PET-OMAD-S (machine-learned potential) gives AlB2-type YB2 (space group P6/mmm) an elastic constant C44 of 153.9 GPa, a Poisson's ratio (Hill average) of 0.152, a longitudinal speed of sound in a polycrystal of 8.107 km/s, a transverse speed of sound in a polycrystal of 5.194 km/s and an elastic Debye temperature of 745.6 K.
PET-OMAD-S (machine-learned potential) gives Ti3C2N (space group I4/mmm) an elastic constant C44 of 140.3 GPa, a Poisson's ratio (Hill average) of 0.237, a longitudinal speed of sound in a polycrystal of 9.644 km/s, a transverse speed of sound in a polycrystal of 5.659 km/s and an elastic Debye temperature of 876.7 K.
AM05 predicts that BiCa2IO6 (space group R3) (remark: doubtful: it relaxed to a cell whose proportions differ from the given one's by over 8%) has an elastic constant C44 of 7.13 GPa.
SevenNet-0 (machine-learned potential) predicts that Ga7PSb6 (space group I-4m2) has an elastic constant C44 of 20.15 GPa, a Poisson's ratio (Hill average) of 0.325, a Vickers hardness (empirical estimate) of 2.622 GPa, a longitudinal speed of sound in a polycrystal of 3.592 km/s, a transverse speed of sound in a polycrystal of 1.827 km/s and an elastic Debye temperature of 199.6 K.
PET-OMat-S (machine-learned potential) predicts that CaGeTe2 (space group R-3m) has an elastic constant C44 of 40.14 GPa, a Poisson's ratio (Hill average) of 0.221, a longitudinal speed of sound in a polycrystal of 3.998 km/s, a transverse speed of sound in a polycrystal of 2.392 km/s and an elastic Debye temperature of 252.7 K.
PET-OMat-S (machine-learned potential) gives AlInMg6 (space group P4/mmm) an elastic constant C44 of 21.95 GPa, a Poisson's ratio (Hill average) of 0.308, a longitudinal speed of sound in a polycrystal of 4.816 km/s, a transverse speed of sound in a polycrystal of 2.535 km/s and an elastic Debye temperature of 302.0 K.
PET-OMAD-S (machine-learned potential) gives CsSe2Y (space group R-3m) an elastic constant C44 of 27.08 GPa, a Poisson's ratio (Hill average) of 0.241, a longitudinal speed of sound in a polycrystal of 3.688 km/s, a transverse speed of sound in a polycrystal of 2.155 km/s and an elastic Debye temperature of 226.2 K.
PET-OMAD-S (machine-learned potential) predicts that GeInSb (space group R-3m) has an elastic constant C44 of 18.09 GPa, a Poisson's ratio (Hill average) of 0.315, a Vickers hardness (empirical estimate) of 2.701 GPa, a longitudinal speed of sound in a polycrystal of 3.454 km/s, a transverse speed of sound in a polycrystal of 1.795 km/s and an elastic Debye temperature of 190.7 K.
DFT-PBEsol gives BiLi2Rb (space group Fm-3m) an elastic constant C44 of 3.78 GPa, a Poisson's ratio (Hill average) of 0.330, a longitudinal speed of sound in a polycrystal of 2.607 km/s, a transverse speed of sound in a polycrystal of 1.315 km/s and an elastic Debye temperature of 148.3 K.
MACE-MPA-0 (machine-learned potential) gives Mo2N5TaW2 (space group P3m1) an elastic constant C44 of 153.8 GPa, a Poisson's ratio (Hill average) of 0.316, a longitudinal speed of sound in a polycrystal of 6.983 km/s, a transverse speed of sound in a polycrystal of 3.623 km/s and an elastic Debye temperature of 558.0 K.
PET-MAD-S 1.6 (machine-learned potential) gives NbV5 (space group P-3m1) an elastic constant C44 of 32.32 GPa, a Poisson's ratio (Hill average) of 0.411, a longitudinal speed of sound in a polycrystal of 4.997 km/s, a transverse speed of sound in a polycrystal of 1.938 km/s and an elastic Debye temperature of 269.3 K.
DFT-PBEsol predicts that Li2YZr (space group Fm-3m) has an elastic constant C44 of 36.91 GPa, a Drude plasma energy (mean over directions) of 3.617 eV, a resistivity times mean free path, ρλ (mean over directions) of 11.69 10⁻¹⁶ Ω m², a Poisson's ratio (Hill average) of 0.287, a longitudinal speed of sound in a polycrystal of 4.364 km/s and a transverse speed of sound in a polycrystal of 2.385 km/s.
MACE-MPA-0 (machine-learned potential) predicts that AlInSc4 (space group P-6m2) has an elastic constant C44 of 50.99 GPa, a Poisson's ratio (Hill average) of 0.219, a longitudinal speed of sound in a polycrystal of 5.738 km/s, a transverse speed of sound in a polycrystal of 3.443 km/s and an elastic Debye temperature of 402.4 K.
PET-OMat-S (machine-learned potential) predicts that TaTiSiC3 (space group P3m1) has an elastic constant C44 of 42.18 GPa, a Poisson's ratio (Hill average) of 0.325, a longitudinal speed of sound in a polycrystal of 6.417 km/s, a transverse speed of sound in a polycrystal of 3.268 km/s and an elastic Debye temperature of 467.8 K.
PET-OMat-S (machine-learned potential) predicts that NiO4Sr3 (space group R-3c) has an elastic constant C44 of 42.06 GPa, a highest zone-centre vibration of the computed cell of 597.3 cm⁻¹, a Poisson's ratio (Hill average) of 0.281, a longitudinal speed of sound in a polycrystal of 5.243 km/s, a transverse speed of sound in a polycrystal of 2.894 km/s and an elastic Debye temperature of 381.1 K.
PET-OMat-S (machine-learned potential) predicts that Au3Er4Li (space group P4/mmm) (remark: not the ground state) has an elastic constant C44 of 28.41 GPa, a Poisson's ratio (Hill average) of 0.312, a longitudinal speed of sound in a polycrystal of 2.886 km/s, a transverse speed of sound in a polycrystal of 1.507 km/s and an elastic Debye temperature of 176.3 K.
PET-OMat-S (machine-learned potential) predicts that Rh2RuTi3 (space group P4/mmm) has an elastic constant C44 of 60.61 GPa, a Poisson's ratio (Hill average) of 0.406, a longitudinal speed of sound in a polycrystal of 5.304 km/s, a transverse speed of sound in a polycrystal of 2.114 km/s and an elastic Debye temperature of 290.2 K.
DFT-PBEsol predicts that AsIn6N2P3 (space group P3m1) has an elastic constant C44 of 25.27 GPa, a Poisson's ratio (Hill average) of 0.327, a Vickers hardness (empirical estimate) of 4.379 GPa, a longitudinal speed of sound in a polycrystal of 4.535 km/s, a transverse speed of sound in a polycrystal of 2.298 km/s and an elastic Debye temperature of 272.5 K.
PET-MAD-S 1.6 (machine-learned potential) predicts that FrScS2 (space group P63/mmc) has an elastic constant C44 of 18.08 GPa, a Poisson's ratio (Hill average) of 0.295, a longitudinal speed of sound in a polycrystal of 4.109 km/s, a transverse speed of sound in a polycrystal of 2.215 km/s and an elastic Debye temperature of 246.1 K.
PET-OMAD-S (machine-learned potential) predicts that Al2As5In4P (space group P3m1) has an elastic constant C44 of 23.95 GPa, a Poisson's ratio (Hill average) of 0.298, a Vickers hardness (empirical estimate) of 4.214 GPa, a longitudinal speed of sound in a polycrystal of 4.449 km/s, a transverse speed of sound in a polycrystal of 2.385 km/s and an elastic Debye temperature of 268.0 K.
EAM (force field) gives Mo5Ta2Ti (space group I4/mmm) an elastic constant C44 of 103.8 GPa, a Poisson's ratio (Hill average) of 0.312, a longitudinal speed of sound in a polycrystal of 5.573 km/s, a transverse speed of sound in a polycrystal of 2.916 km/s and an elastic Debye temperature of 383.0 K.
PET-OMAD-S+D3(BJ) (machine-learned potential) predicts that As4In4MgSe (space group R3m) has an elastic constant C44 of 16.87 GPa, a Poisson's ratio (Hill average) of 0.329, a longitudinal speed of sound in a polycrystal of 3.978 km/s, a transverse speed of sound in a polycrystal of 2.007 km/s and an elastic Debye temperature of 223.1 K.
SevenNet-l3i5 (machine-learned potential) gives AuMoPt2 (space group P4/mmm) an elastic constant C44 of 42.31 GPa, a Poisson's ratio (Hill average) of 0.358, a longitudinal speed of sound in a polycrystal of 3.580 km/s, a transverse speed of sound in a polycrystal of 1.684 km/s and an elastic Debye temperature of 222.9 K.
DFT-PBEsol gives AlAs2Bi2In3 (space group P3m1) an elastic constant C44 of 14.55 GPa, a Poisson's ratio (Hill average) of 0.332, a longitudinal speed of sound in a polycrystal of 3.284 km/s, a transverse speed of sound in a polycrystal of 1.647 km/s and an elastic Debye temperature of 174.6 K.
PET-OMAD-S (machine-learned potential) predicts that LaRbSe2 (space group R-3m) has an elastic constant C44 of 20.40 GPa, a Poisson's ratio (Hill average) of 0.283, a longitudinal speed of sound in a polycrystal of 3.449 km/s, a transverse speed of sound in a polycrystal of 1.896 km/s and an elastic Debye temperature of 195.9 K.
MACE-MPA-0 (machine-learned potential) gives LaHfPd2Ga2 (space group P-3m1) an elastic constant C44 of 28.63 GPa, a Poisson's ratio (Hill average) of 0.318, a longitudinal speed of sound in a polycrystal of 3.812 km/s, a transverse speed of sound in a polycrystal of 1.968 km/s and an elastic Debye temperature of 240.5 K.
PET-OMat-S+D3(BJ) (machine-learned potential) predicts that AlGeSe (space group R-3m) has an elastic constant C44 of 11.60 GPa and a Poisson's ratio (Hill average) of 0.251.
PET-OMat-S (machine-learned potential) gives Si4TiW (space group P4/nmm) an elastic constant C44 of 155.7 GPa and a Poisson's ratio (Hill average) of 0.227.
SevenNet-0 (machine-learned potential) predicts that In2Ni (space group P4/mmm) has an elastic constant C44 of 12.16 GPa, a Poisson's ratio (Hill average) of 0.399, a longitudinal speed of sound in a polycrystal of 3.768 km/s, a transverse speed of sound in a polycrystal of 1.548 km/s and an elastic Debye temperature of 192.1 K.
PET-OMAD-S (machine-learned potential) gives AgCsTe (space group P-6m2) an elastic constant C44 of 10.04 GPa, a Poisson's ratio (Hill average) of 0.264, a longitudinal speed of sound in a polycrystal of 2.759 km/s, a transverse speed of sound in a polycrystal of 1.562 km/s and an elastic Debye temperature of 156.4 K.
PET-MAD-S 1.6 (machine-learned potential) gives Au4HfMg2Zr (space group P4/mmm) an elastic constant C44 of 22.89 GPa, a Poisson's ratio (Hill average) of 0.399, a longitudinal speed of sound in a polycrystal of 3.011 km/s, a transverse speed of sound in a polycrystal of 1.235 km/s and an elastic Debye temperature of 157.0 K.
PET-OMAD-S (machine-learned potential) predicts that Ga3LaPt (space group I4mm) has an elastic constant C44 of 30.87 GPa, a Poisson's ratio (Hill average) of 0.353, a longitudinal speed of sound in a polycrystal of 3.754 km/s, a transverse speed of sound in a polycrystal of 1.791 km/s and an elastic Debye temperature of 222.7 K.